Task: estimate the r2SCAN meta-GGA result for orthorhombic Sr3WO5Cl2 (space group Cmcm, #63).
Answer: mean net atomic charge of Sr from Bader analysis 1.65 e, mean net atomic charge of W from Bader analysis 3.01 e, mean net atomic charge of O from Bader analysis -1.26 e and mean net atomic charge of Cl from Bader analysis -0.84 e

Task: estimate the r2SCAN meta-GGA result for tetragonal Hf3Mo2Ag (space group P4/mmm, #123).
Answer: mean net atomic charge of Hf from Bader analysis 1.13 e, mean net atomic charge of Mo from Bader analysis -1.15 e and mean net atomic charge of Ag from Bader analysis -1.10 e

Task: estimate the r²SCAN+rVV10 result for C7H16N2O4 (space group P21).
Answer: mean net atomic charge of C from Bader analysis 0.59 e, mean net atomic charge of H from Bader analysis 0.21 e, mean net atomic charge of O from Bader analysis -1.28 e and mean net atomic charge of N from Bader analysis -1.19 e

Task: estimate the r2SCAN meta-GGA result for tetragonal La2AgCuO2Te2 (space group P-4m2, #115).
Answer: mean net atomic charge of Ag from Bader analysis 0.10 e, mean net atomic charge of La from Bader analysis 2.02 e, mean net atomic charge of Cu from Bader analysis 0.28 e, mean net atomic charge of O from Bader analysis -1.36 e and mean net atomic charge of Te from Bader analysis -0.85 e

Q: What does r2SCAN meta-GGA give for orthorhombic LaMg5Sn2 (space group Immm, #71)?
A: The mean net atomic charge of La from Bader analysis is 1.34 e and the mean net atomic charge of Sn from Bader analysis is -3.08 e.

Q: What does r²SCAN+U give for CsCaPuF6 (space group Imma)?
A: The mean net atomic charge of Cs from Bader analysis is 0.94 e, the mean net atomic charge of Ca from Bader analysis is 1.68 e, the mean net atomic charge of Pu from Bader analysis is 2.31 e and the mean net atomic charge of F from Bader analysis is -0.82 e.

Q: What does r2SCAN meta-GGA give for Rb2Co2PtS4 (space group Fmmm)?
A: The mean net atomic charge of Rb from Bader analysis is 0.83 e, the mean net atomic charge of Co from Bader analysis is 0.65 e, the mean net atomic charge of Pt from Bader analysis is 0.03 e and the mean net atomic charge of S from Bader analysis is -0.75 e.

Task: estimate the r2SCAN meta-GGA result for hexagonal La3NiIr2Sn3 (space group P-62m, #189).
Answer: mean net atomic charge of La from Bader analysis 1.44 e, mean net atomic charge of Ni from Bader analysis -0.63 e, mean net atomic charge of Ir from Bader analysis -1.56 e and mean net atomic charge of Sn from Bader analysis -0.19 e